Computed values

compound; symmetry; case; method; remark; result
GeO₆Si₂; #5; biaxial ε∥ = -1%, (001) plane; DFT-PBEsol; -; volume 12.9 Å³ per atom
Si5C4Ge; Imm2; -; PET-OMat-S (machine-learned potential); without LO-TO splitting; highest zone-center phonon 796 cm⁻¹